First-principles data

Within LAK on r²SCAN geometries, a Ga atom (bonded to 4 O at 1.83 to 1.90 Å) in amorphous phase of In-Ga-Zn-O with 2:3:1 cation stoichiometry (sample 6, generated by quenching, no defect introduced) (remark: such values missed their lab check; a learned potential made the glass; the sign means little, as η is near 1) is found to have a quadrupole coupling C_Q of ⁷¹Ga of 15.0 MHz.
The complex formed by a hafnium dopant on an aluminum site and a germanium dopant on an aluminum site in α-aluminum(III) oxide (charge +1, spin 1/2, about C3 symmetry, nucleus: Al with 6 O at 1.83 to 2.05 Å, 2.92 Å from the atom with the most spin, mean of 3 alike) was studied in r²SCAN on HSE06 geometries (remark: this charge is never the stable one; the sign means little, as η is near 1), where its quadrupole coupling eQVzz/h of ²⁷Al equals 3.26 MHz.
A Sb atom (in C4H12N2Sb; bonded to 2 N, and to O of the surface) of the adsorbed product of the step O-H* + Sb(NMe2)3 → O-Sb(NMe2)2* + HNMe2 on hydroxylated m-HfO2(-111) with terminal and bridging OH coverages of 2.3 and 2.3 nm⁻² (surface coverage 0.76 nm⁻²) was studied in r²SCAN ΔSCF on r²SCAN+rVV10 geometries (remark: not checked against measurements; the product may have lower forms), where its initial-state part of the Sb 3d5/2 shift (relative to Sb bonded to 3 N in gaseous Sb(NMe2)3) equals 1.57 eV.
Within r²SCAN-D4/SMD//B3LYP-D4, aqueous-phase rupture of the Ti–N linkage in TiF3-NHTi(OH)3, a molecular model of surface-oxidised titanium nitride, by H2O2 whose O–O bond stays unbroken (3 extra explicit H2O, [etchant] = 1 M, incoming ligand coordinates to the metal first) (remark: this method missed its lab check; the metal has fewer neighbors than in many solids, so may react far more easily than its film; the metal may hold too few waters; ωB97M-V's barriers on metals are below measured ones; forms with a further bridge, which can be much lower, were left out) is found to have a Gibbs energy barrier at 25 °C (largest rise from the reactants or any minimum reached first) of 28.9 kJ/mol and a log10 of the Eyring rate per bond in s⁻¹ (25 °C, 1 mol/L of etchant) of 7.7.
Within optB88-vdW on rev-vdW-DF2 geometries, an ordered monolayer of the phosphonic acid C10H6F17O3P (R-PO(OH)2 → RPO3* + H2, R = 1H,1H,2H,2H-perfluorodecyl) on clean NiAl(110) (packing density 2.47 molecules/nm², 2 per supercell) (remark: this kind of calculation missed its lab check; such changes were mostly too negative; noisy by about 0.05 eV) is found to have a change in work function on coating of -0.16 eV.
A Ga atom (bonded to 5 O; to 4 O without the defect; 2.41 Å from the defect) at interstitial H (charge -1; as a hydroxyl; nearest metals Ga at 2.4 Å, Ga at 2.4 Å, Ga at 2.5 Å, In at 2.6 Å and Ga at 2.8 Å) in amorphous phase of In-Ga-Zn-O with 1:4:1 cation stoichiometry was studied in r²SCAN (remark: such values missed their lab check; a learned potential made the glass; metals trap two of the electrons, and in HSE06 such forms are almost never as stable as charge +1; includes a lasting rearrangement of the glass), where its quadrupole coupling C_Q of ⁷¹Ga equals 17.2 MHz and its field-gradient asymmetry η equals 0.85.
Dissolved Zr in hafnium(IV) carbide in No. 225 (chemical-potential range limited by precipitation of the pure elements or by vacancies forming spontaneously, without other compounds as competing phases) was studied in RPBE on r²SCAN geometries (remark: the same calculation in r2SCAN missed its lab check; this route is in doubt), where its equilibrium activation energy of diffusion by Hf vacancies, from its most stable site (Hf-rich) equals 12.03 eV and its equilibrium activation energy of diffusion by Hf vacancies, from its most stable site (C-rich) equals 10.91 eV.
Within r²SCAN+rVV10, the band of the symmetric C-H stretch of CH3 bonded to N (6 modes per cell) at the reacting site after the step Mg-O-H* + Hf(NMe2)4 → Mg-O-Hf(NMe2)3* + HNMe2 (earlier: MgCp2 binds at O-H and loses Cp as CpH, then H2O replaces the grafted group's Cp with OH, releasing CpH) on α-cristobalite SiO2(101) with 4.9 single silanols per nm² (1.6 nm² cell) (remark: not checked against measurements; the product may have lower forms) is found to have an infrared intensity (per cell, field normal to the surface) of 160 km/mol.
Within r²SCAN, an O atom (bonded to 2 In and 2 Zn; to 1 In and 3 Zn without the defect; 1.80 Å from the defect) at an O vacancy (charge +2; the missing O was bonded to 2 In and 2 Zn; nearest metals In at 2.2 Å, Zn at 2.3 Å, Zn at 2.5 Å, In at 2.7 Å and Zn at 2.9 Å) in amorphous In-Zn oxide (In:Zn = 1:1) (remark: such values missed their lab check; a learned potential made the glass; includes a lasting rearrangement of the glass; the sign means little, as η is near 1) is found to have a quadrupole coupling C_Q of ¹⁷O of 1.77 MHz and a field-gradient asymmetry η of 0.91.
Within r²SCAN, Ga on Hf's site next to Y on Zr's site in HfZrO4 in Pc (an ordered alloy, in its lowest form at each charge) (remark: the pair may not be bound; not checked against measurements) is found to have a lowest principal value of the elastic dipole (positive if it expands the crystal) (charge -2, Fermi level at the valence band top) of 4.5 eV, a middle principal value of the elastic dipole (positive if it expands the crystal) (charge -2, Fermi level at the valence band top) of 7.4 eV and a highest principal value of the elastic dipole (positive if it expands the crystal) (charge -2, Fermi level at the valence band top) of 15.8 eV.
Within HSE, the complex formed by a substitutional magnesium dopant and a substitutional boron dopant in cubic diamond (carbon) (charge 0, spin 1/2, about Cs symmetry, nucleus: Mg with 11 C at 1.87 to 2.59 Å and 1 B at 1.88 Å, part of the defect, 1.92 Å from the atom with the most spin) is found to have a quadrupole coupling eQVzz/h of ²⁵Mg of -27.4 MHz, a field-gradient asymmetry η of 0.21, a net spin on the atom (in its Voronoi cell) of 0.058 electrons, a net s spin on the atom (in its PAW sphere) of -0.007 electrons, a net p spin on the atom (in its PAW sphere) of 0.032 electrons and a net d spin on the atom (in its PAW sphere) of 0.020 electrons.
the reaction Si3H8* → SiH3SiH2SiH2* + H* on Co/Si-terminated CoSi(100) precovered with 3.4 CO per nm² (1.17 nm² cell) was studied in harmonic transition-state theory on rev-vdW-DF2 (remark: this method missed its lab check on clean surfaces' barriers; an adsorbate has partly split), where its log10 of the backward rate constant in s⁻¹ (300 °C, per site at unit coverages) equals 6.8.
Within r²SCAN with semicore states, an O atom (bonded to 2 In, 1 Ga and 1 Zn at 1.91 to 2.23 Å) in amorphous phase of In-Ga-Zn-O with 3:2:1 cation stoichiometry (sample 7, generated by quenching, no defect introduced) (remark: such values missed their lab check; a learned potential made the glass) is found to have a quadrupole coupling C_Q of ¹⁷O of -1.24 MHz.
a single Bi adatom on bare MgO(100) was studied in HSE06//r²SCAN+rVV10 (remark: the same calculation in r2SCAN+rVV10 missed its lab check on barriers; assumes that the spin changes freely along the path), where its hopping diffusion barrier in the easiest direction equals 0.056 eV.
Within r²SCAN, Br trapped at a vacancy of N in zirconium(III) nitride in No. 225 (Br coordination: 6 Zr + 12 N) (remark: rough, from a coarse k-mesh) is found to have a relaxation volume of 16.7 Å³.
Within RPBE//rev-vdW-DF2, Ru(acac)2(CO)2 adsorbed on Ru(10-15) precovered with 5.9 NH per nm² (1.69 nm² cell, acac: acetylacetonate) (remark: the same calculation in rev-vdW-DF2 missed its lab check on clean surfaces; an adsorbed state may be short-lived; the search may have missed a lower arrangement of the layer) is found to have a change in adsorption energy from the clean surface (positive if weaker) of 0.81 eV.